Computed values

## barium antimonide BaSb<sub>2</sub> (P2<sub>1</sub>/m, monoclinic)
r²SCAN+rVV10 results
density: 5.96 g/cm³
energy above competing phases: -8 meV/atom
cohesive energy: 3.49 eV/atom
states at Fermi level: 0.08 per eV per atom

## ordered Sc<sub>0.5</sub>Ga<sub>0.5</sub>N (P6<sub>3</sub>mc, hexagonal)
r²SCAN results
density: 5.05 g/cm³
cohesive energy: 5.34 eV/atom

## ε1-copper germanide (Pmmn, orthorhombic)
r²SCAN results
density: 8.84 g/cm³
energy above competing phases: 15 meV/atom
cohesive energy: 3.88 eV/atom
states at Fermi level: 0.26 per eV per atom

## rhenium boride ReB (Cmcm, orthorhombic)
r²SCAN results
density: 16.29 g/cm³
cohesive energy: 6.86 eV/atom
states at Fermi level: 0.43 per eV per atom

## tin germanide SnGe<sub>2</sub> (Cmc2<sub>1</sub>, orthorhombic)
r²SCAN results
density: 5.48 g/cm³
energy above competing phases: 46 meV/atom
cohesive energy: 3.63 eV/atom
states at Fermi level: 0.01 per eV per atom

## potassium neodymium tetraphosphate (P2<sub>1</sub>, monoclinic)
r²SCAN0 results
density: 3.38 g/cm³
energy above competing phases: -11 meV/atom
measured: density 3.38 g/cm³ (monoclinic, from lattice constants)

## TiRu2P3 (R-3m)
r²SCAN+rVV10 results
density: 6.50 g/cm³
energy above competing phases: 305 meV/atom
cohesive energy: 5.43 eV/atom
states at Fermi level: 0.77 per eV per atom

## Si<sub>5</sub>O<sub>6</sub> (P-4m2, tetragonal)
r²SCAN+U results
density: 1.87 g/cm³

## base-centered orthorhombic (BCO) nitinol
r²SCAN results
density: 6.54 g/cm³
energy above competing phases: -32 meV/atom
cohesive energy: 5.07 eV/atom
states at Fermi level: 0.38 per eV per atom
measured: TiNi (phase not stated): density 6450 kg/m³

## magnesium carbide MgC (P4/mmm, tetragonal)
r²SCAN+rVV10 results
density: 2.13 g/cm³
energy above competing phases: 163 meV/atom
cohesive energy: 4.60 eV/atom

## scandium silver carbide ScAgC (I4mm, tetragonal), spin polarization neglected
r²SCAN results
density: 6.23 g/cm³
cohesive energy: 5.20 eV/atom
states at Fermi level: 0.311 per eV per atom

## bismuth hafnium chloride BiHfCl<sub>7</sub> (Pmc2<sub>1</sub>, orthorhombic)
rev-vdW-DF2 results
density: 4.05 g/cm³
energy above competing phases: 85 meV/atom

## zinc chromium nitride ZnCr<sub>4</sub>N<sub>3</sub> (C2/m, monoclinic)
r²SCAN results
density: 6.32 g/cm³
cohesive energy: 4.34 eV/atom
states at Fermi level: 0.307 per eV per atom

## Hf2TiO6 (C2/c), no spin
r²SCAN results
density: 8.60 g/cm³
cohesive energy: 7.44 eV/atom

## titanium vanadium sulfide TiVS<sub>2</sub> (P-3m1, trigonal)
r²SCAN results
density: 4.32 g/cm³
energy above competing phases: 65 meV/atom
cohesive energy: 5.24 eV/atom
states at Fermi level: 0.23 per eV per atom

## Ta2NiH3 (Cc)
r²SCAN results
density: 13.34 g/cm³
energy above competing phases: 23 meV/atom
cohesive energy: 4.78 eV/atom
states at Fermi level: 0.41 per eV per atom

## intermetallic Li<sub>2</sub>MnPd<sub>3</sub> (R-3m, rhombohedral)
r²SCAN results
density: 7.50 g/cm³
energy above competing phases: 97 meV/atom
cohesive energy: 3.48 eV/atom
states at Fermi level: 0.37 per eV per atom

## intermetallic Mn<sub>4</sub>RhIr (P4/mmm, tetragonal)
r²SCAN results
density: 10.14 g/cm³
energy above competing phases: 9 meV/atom
cohesive energy: 4.64 eV/atom
states at Fermi level: 0.16 per eV per atom

## copper vanadium oxide Cu<sub>3</sub>VO<sub>6</sub> (P-1, triclinic)
r²SCAN results
density: 5.23 g/cm³
energy above competing phases: 31 meV/atom
cohesive energy: 4.66 eV/atom

## palladium iridium sulfide Pd<sub>2</sub>Ir<sub>2</sub>S<sub>5</sub> (P1, triclinic)
r²SCAN+rVV10 results
density: 8.42 g/cm³
energy above competing phases: 119 meV/atom
cohesive energy: 4.76 eV/atom
states at Fermi level: 0.16 per eV per atom

## nickel vanadium chloride NiV<sub>2</sub>Cl<sub>6</sub> (C2/m, monoclinic)
r²SCAN+U results
density: 3.08 g/cm³
energy above competing phases: 3 meV/atom

## copper zirconium nitride CuZr<sub>2</sub>N<sub>3</sub> (R-3m, rhombohedral)
r²SCAN results
density: 6.03 g/cm³
cohesive energy: 6.31 eV/atom

## zinc indium aluminum nitride Zn<sub>3</sub>InAlN<sub>4</sub> (Pc, monoclinic)
r²SCAN results
density: 5.97 g/cm³
energy above competing phases: 43 meV/atom
cohesive energy: 3.64 eV/atom

## titanium gallium nitride Ti<sub>2</sub>Ga<sub>2</sub>N (R-3m, rhombohedral)
r²SCAN results
density: 5.87 g/cm³
energy above competing phases: 54 meV/atom
cohesive energy: 5.00 eV/atom
states at Fermi level: 0.48 per eV per atom